With r2SCAN ΔSCF, we obtain for a complex of In on the Hf site and S on the O site in monoclinic HfO₂ (charge +1, on the O site with 3 Hf at 2.04 to 2.14 Å, atom: S with 1 O at 1.71 Å, 1 In at 2.42 Å and 4 Hf at 2.51 to 3.32 Å, part of the defect) (remark: such values missed their lab check, which had only other elements) a S 2p core-level binding energy shift relative to substitutional S on the O site in charge state 0 of 2.89 eV, an initial-state S 2p binding-energy shift with respect to the S_O defect with charge 0 of 2.88 eV and a final-state screening term in ΔE_B(S 2p) relative to S_O(q = 0) of 0.01 eV.
Calculations on a complex of Na on the Zn site and a H interstitial defect in cubic ZnS (charge 0, atom: S with 1 H at 1.35 Å and 3 Zn at 2.40 Å, 1.4 Å from the defect) with HSE06 ΔSCF on r2SCAN geometries (remark: such values missed their lab check, which had only other elements) yield a ΔBE(S 2p) vs. defect-free bulk of 1.30 eV.